Calculated properties

MACE-MPA-0+D3(BJ) (machine-learned potential) predicts that SrYAuS$_3$ (Cmcm) has a frequency of the lowest Γ-point optical mode (negative values denote imaginary frequencies) of 28.84 cm-1. DFT-r2SCAN gives ScSiO (C2/m) (on the lattice of LaSiO) an electronic density of states near the Fermi level (within about 0.2 eV) of 0.230 states/eV per atom. SevenNet-l3i5 (machine-learned potential) gives Li$_3$MgIr$_4$Zn$_4$ (Cm) an atomic volume of 14 Å3/atom. rev-vdW-DF2 predicts that CrSiO3 (#51) (spin-parallel state) has a total magnetic moment per atom of 0.8 μB/atom. r2SCAN+rVV10 gives Y3Ir (Cmcm) (at 8 GPa) an electronic density of states near the Fermi level (within about 0.2 eV) of 0.895 states/eV per atom. DFT-r2SCAN gives LiBi$_4$Ta$_3$O$_{14}$ (C2/c) a heat of formation of -2.3 eV atom⁻¹. DFT-HSE06 predicts that Co2Pd3Pt3 (Fmmm) (remark: not the ground state) has a calculated bandgap of 0.0 eV. DFT-HSE06 predicts that Pb2FeAsO6 (Fm-3m) (remark: not the ground state) has a total magnetic moment per atom of 0.5 μB/atom.